Simulation summary

HgZn2S3 (space group Fdd2, orthorhombic) / r²SCAN / minimum Zn–S interatomic distance: 2.32 Å / minimum Hg–S interatomic distance: 2.55 Å
LaIrP (space group I41md, tetragonal) / r²SCAN / minimum Ir–P interatomic distance: 2.39 Å / minimum La–Ir interatomic distance: 3.11 Å
AgB4O6F (space group C2, monoclinic) / r²SCAN+rVV10 / minimum B–O interatomic distance: 1.35 Å / minimum B–F interatomic distance: 1.41 Å / minimum Ag–O interatomic distance: 2.45 Å
LiNbO2 (lithium niobite) (space group R3m, rhombohedral) / r²SCAN / minimum Li–O interatomic distance: 2.08 Å / minimum Nb–O interatomic distance: 2.13 Å
RbCrF5 (space group Pmc21, orthorhombic) / r²SCAN+U / minimum Cr–F interatomic distance: 1.76 Å / minimum Rb–F interatomic distance: 2.81 Å
Pr2O2(CN2) (space group P-3m1, trigonal) / r²SCAN / minimum C–N interatomic distance: 1.23 Å / minimum Pr–O interatomic distance: 2.37 Å
SrGeTeO6 (space group P-31c, trigonal) / r²SCAN / minimum Ge–O interatomic distance: 1.90 Å / minimum Te–O interatomic distance: 1.93 Å / minimum Sr–O interatomic distance: 2.54 Å
Sr5Ag2O8 (space group I4/mmm, tetragonal) / r²SCAN / minimum Ag–O interatomic distance: 2.02 Å / minimum Sr–O interatomic distance: 2.53 Å
In5As3Se3 (space group Pmm2) / r²SCAN+rVV10 / minimum In–Se interatomic distance: 2.53 Å / minimum In–As interatomic distance: 2.61 Å
Ba2IrNbO6 (space group Fm-3m, cubic) / r²SCAN / minimum Nb–O interatomic distance: 1.99 Å / minimum Ir–O interatomic distance: 2.06 Å / minimum Ba–O interatomic distance: 2.87 Å
rhombohedral ZnIn2S4 (space group R3m) / r²SCAN+rVV10 / minimum Zn–S interatomic distance: 2.30 Å / minimum In–S interatomic distance: 2.44 Å
SrCaO2 (space group R-3m) / r²SCAN / minimum Ca–O interatomic distance: 2.44 Å / minimum Sr–O interatomic distance: 2.54 Å
LiNiO2 (space group C2/m) / r²SCAN+U / minimum Ni–O interatomic distance: 1.89 Å / minimum Li–O interatomic distance: 2.09 Å
Cs2Al2As2O7 (space group Imm2) / r²SCAN / minimum Al–O interatomic distance: 1.72 Å / minimum As–O interatomic distance: 1.76 Å / minimum Cs–O interatomic distance: 3.05 Å
La3OsO7 (space group Cmcm, orthorhombic) / r²SCAN / minimum Os–O interatomic distance: 1.97 Å / minimum La–O interatomic distance: 2.33 Å
VBr3 (vanadium tribromide) (space group P-1, triclinic) / r²SCAN+U+rVV10 / minimum V–Br interatomic distance: 2.49 Å